First-principles data

* single layer of NbOI<sub>2</sub>-type NbOI<sub>2</sub>, at -2% strain along the halogen-bridged axis with the other axis held, uniform polarization reversal at fixed lattice, s is the path length over all atoms: r²SCAN+rVV10 (remark: not checked against measurements) metal polar displacement along the M–O chain axis at s = 0.04 Å on the switching path 0.10 Å, metal polar displacement along the M–O chain axis at s = 0.07 Å on the switching path 0.08 Å, metal polar displacement along the M–O chain axis at s = 0.12 Å on the switching path 0.05 Å, metal polar displacement along the M–O chain axis at s = 0.18 Å on the switching path 0.01 Å, metal polar displacement along the M–O chain axis at s = 0.23 Å on the switching path 0.00 Å